Computed values

We ran r²SCAN+U on MnO (P42/mnm, #136) and found that its energy gain of the most stable altermagnetic configuration over the lowest non-altermagnetic one is -3.6 meV per magnetic atom.
When FeMoO4 (P-421m, #113) is calculated with r²SCAN+U, the energy gain of the most stable altermagnetic configuration over the lowest non-altermagnetic one is -10.4 meV per magnetic atom.
We ran r2SCAN meta-GGA on SrMn2Co2Ge3 (P4mm) and found that its energy gain of the most stable altermagnetic configuration over the lowest non-altermagnetic one is -4.3 meV per magnetic atom.
When Sc2CrMoN4 (P1, #1) is calculated with r2SCAN meta-GGA, the energy gain of the most stable altermagnetic configuration over the lowest non-altermagnetic one is -1.0 meV per magnetic atom.
We ran r²SCAN+U on CoMnF6 (P-1) and found that its energy gain of the most stable altermagnetic configuration over the lowest non-altermagnetic one is -77.1 meV per magnetic atom.
We ran r²SCAN+U on tetragonal MoO2 and found that its energy gain of the most stable altermagnetic configuration over the lowest non-altermagnetic one is -178.8 meV per magnetic atom.
When MnPdGe (Pnma, #62) is calculated with r2SCAN meta-GGA, the energy gain of the most stable altermagnetic configuration over the lowest non-altermagnetic one is -48.7 meV per magnetic atom.
When AgMo2O2(PO4)(P2O7) (P21/c) is calculated with r²SCAN+U, the energy gain of the most stable altermagnetic configuration over the lowest non-altermagnetic one is -0.3 meV per magnetic atom.
We ran r2SCAN meta-GGA on Ba4Mn2TaSbO11F (Cmc21) and found that its energy gain of the most stable altermagnetic configuration over the lowest non-altermagnetic one is -12.1 meV per magnetic atom.
We ran r²SCAN+U on CdNi2O4 (I41/amd) and found that its energy gain of the most stable altermagnetic configuration over the lowest non-altermagnetic one is -2.0 meV per magnetic atom.
When MnSiO4 (I41md, #109) is calculated with r2SCAN meta-GGA, the energy gain of the most stable altermagnetic configuration over the lowest non-altermagnetic one is 0.0 meV per magnetic atom, the average altermagnetic spin splitting is 0.104 eV and the maximum altermagnetic spin splitting is 0.51 eV.
We ran r2SCAN meta-GGA on MgRuO4 (I41md) and found that its energy gain of the most stable altermagnetic configuration over the lowest non-altermagnetic one is -55.8 meV per magnetic atom.